Simulation summary

When a complex of substitutional tin on the indium site and a vacant indium site in ZnGaInO₄ (space group P2/m, no. 10) (Ga and Zn ordered in rows, charge -2, on the In site with 6 O at 2.15 to 2.21 Å and the In site with 6 O at 2.17 to 2.23 Å) is calculated with r2SCAN, the net Bader charge of one indium atom located 4.9 Å from the centre of the defect is 1.93 e.